Computed values

Q: What does optB88-vdW//rev-vdW-DF2 give for adsorbed SiH3Cl on a CoSi(100) surface terminated by cobalt and silicon and already carrying 2.6 acetylacetonate ligands per square nanometer (1.56 nm² cell, acac: acetylacetonate) (remark: the same calculation in rev-vdW-DF2 missed its lab check on clean surfaces; it may split as it lands; the clean surface's cell may differ in width)?
A: The change in adsorption energy from the clean surface (positive if weaker) is 0.93 eV.

Q: What does r²SCAN give for a Ga atom (bonded to 4 O; 3.38 Å from the defect) at interstitial H (charge -1; as H on metal; nearest metals Zn at 1.6 Å, In at 2.2 Å, Zn at 2.6 Å, Ga at 2.7 Å and Ga at 3.1 Å) in amorphous multicomponent oxide with In, Ga and Zn cations in a mole ratio of 1:3:6 (remark: not checked against measurements; a learned potential made the glass; usually not the lowest form at this charge; includes a lasting rearrangement of the glass; without the cell's charged background, about 0.2 eV higher per unit of positive charge; with the core hole its sign may differ)?
A: The initial-state Ga 1s binding-energy shift (relative to its element's mean in the defect-free film) is -0.29 eV and the initial-state Ga 1s binding-energy shift (relative to the same atom without the defect) is -0.07 eV.

Task: estimate the ωB97X-D3(BJ) result for the exchange reaction WH2(O)Cl2(g) + BH3(g) → WH3(O)Cl(g) + BH2Cl(g).
Answer: reaction entropy at 298 K and 1 bar 16.1 J/(mol K) and zero-point contribution to the reaction enthalpy 2.2 kJ/mol

Q: What does RPBE at r²SCAN's lattice give for the silicon-silicon pair (Si_C–Si_C) in 4H-SiC (P6_3mc, No. 186) (4H polytype, charge +1, Cs symmetry, local vibrational mode: the 2nd highest of 3, in a phonon gap) (remark: its lab check passed, but had no case like this)?
A: The harmonic wavenumber is 651 cm-1.

Q: What does ωB97M-V/SMD//B3LYP-D4 give for the reaction in water in which H2O2, acting with NH3, oxidizes the Si–Ge bond of SiH2(OH)-GeH3 (a molecular model of SiGe) (3 more explicit waters, c(etchant) = 1 mol/L, etchant preassembled, oxidation in multiple steps) (remark: this method missed its lab check; ωB97M-V's barriers for Ge and SiGe are far above those from measured etch rates)?
A: The gas-phase electronic part of the Gibbs energy barrier at 25 °C is -6.5 kJ/mol, the continuum solvation part of the Gibbs energy barrier at 25 °C is -12.7 kJ/mol, the zero-point part of the Gibbs energy barrier at 25 °C is 8.8 kJ/mol, the thermal enthalpy part of the Gibbs energy barrier at 25 °C is -1.9 kJ/mol and the entropic (-TΔS) part of the Gibbs energy barrier at 25 °C is 58.0 kJ/mol.

Q: What does optB88-vdW//rev-vdW-DF2 give for the reaction Ru(C2H5)Cp(CO)2* → Ru(C2H5)(CO)2* + (Cp)* on Ru(10-15) precovered with 4.1 C2H5 per nm² (1.69 nm² cell) (remark: the same calculation in rev-vdW-DF2 missed its lab check on clean surfaces' barriers; the barrier may be far too high, as the path may not begin at the reactant's lowest pose; the saddle has no imaginary mode on a rigid slab; DFT didn't follow the whole path)?
A: The activation barrier from the adsorbed reactant is 0.95 eV.

Q: What does binary-encounter-Bethe (BEB) theory on G0W0 levels//ωB97X-D3(BJ) give for gaseous CF3CF2CHF2 (name: 1,1,1,2,2,3,3-heptafluoropropane) (remark: not checked against measurements)?
A: The total electron-impact ionization cross section at 200 eV is 11.7 Å², the total electron-impact ionization cross section at 500 eV is 7.87 Å² and the total electron-impact ionization cross section at 1000 eV is 5.04 Å².

Task: estimate the ωB97M-V//r²SCAN+rVV10 result for CF2 on the α-quartz SiO2(10-10) surface with a vicinal silanol density of 7.6 per nm² (associative (non-dissociative) adsorption at 0.76 nm⁻²) (remark: the same calculation in r2SCAN+rVV10 missed its lab check; at best metastable, as a reacted form is lower in r2SCAN+rVV10).
Answer: adsorption energy (negative if bound) -0.33 eV

Task: estimate the HSE06+D3(BJ)//r²SCAN+rVV10 result for a single Pd adatom on Si(100)-(2×1), with one Cl on each dimer atom (remark: the same calculation in r2SCAN+rVV10 missed its lab check on metal adatoms; the adatom is metastable, as it's lower once it enters or rearranges the surface).
Answer: adsorption energy from the free atom (negative if bound) -3.506 eV

Q: What does r²SCAN give for a free-standing 0.44 nm diameter [110] nanowire of Os2Al3 (I4/mmm) (5 atoms per repeat, as Al3Os2)?
A: The share of the bulk's bonds lost in the ideal cut (bonds of up to 3.2 Å) is 60 % and the share of undercoordinated atoms in the ideal cut is 100 %.

Task: estimate the r²SCAN + T-matrix result for a phosphorus atom occupying an oxygen lattice site in monoclinic HfO2 (P2_1/c, No. 14) (O_3c site, defect charge -1, off-site relaxation of P) (remark: not checked against measurements; the defect's scattering is probably a little low; a charged defect's resonance can depend on the cell's size; the host's anharmonic force constants fit less well than usual).
Answer: lowest resonant phonon-scattering frequency (sharp or broad, from the scattering phase shifts) 2.4 THz

Task: estimate the r²SCAN with HSE06 band edges result for an iron atom occupying a titanium lattice site in ordered PbZr0.5Ti0.5O3 (R3m, No. 160) (under the most favourable growth conditions for the dopant, Δμ_Fe = -2.59 eV and Δμ_Ti = -8.05 eV relative to the elemental phases) (remark: not checked against measurements).
Answer: formation energy with Fermi level at valence band top (charge +1) 0.07 eV, formation energy with Fermi level at valence band top (charge 0) 1.07 eV, formation energy with Fermi level at valence band top (charge -1) 1.93 eV, formation energy with Fermi level at valence band top (charge -2) 4.95 eV, formation energy with Fermi level at valence band top (charge -3) 9.14 eV and formation energy with Fermi level in mid gap -0.01 eV